{"compound": "Ir7Fe", "space_group": "#139", "system": "Pt substitutional on Fe (Pt_{Fe}), 1 out of 4", "method": "rMS-RPBEl", "density of states within about 0.4 eV of the Fermi level [states/eV per atom]": 0.912, "spin polarisation near the Fermi level [%]": 3.44, "largest spin moment on one atom [μB]": 3.135}
{"compound": "Al4PtCo2Ru", "space_group": "#166", "method": "DFT-LDA", "density of states within about 0.4 eV of the Fermi level [states/eV per atom]": 0.445}
{"compound": "Pt2Au13", "space_group": "P-1", "system": "neutral Au vacancy (site 6 of 7), 30-atom cell", "method": "HSE06 hybrid DFT", "density of states within about 0.4 eV of the Fermi level [states/eV per atom]": 0.247}
{"compound": "IrNb14Ta", "space_group": "#65", "system": "neutral Nb vacancy (V_{Nb}) (site 3 of 6), supercell of 32 atoms", "method": "r2SCAN meta-GGA", "density of states within about 0.4 eV of the Fermi level [states/eV per atom]": 1.161}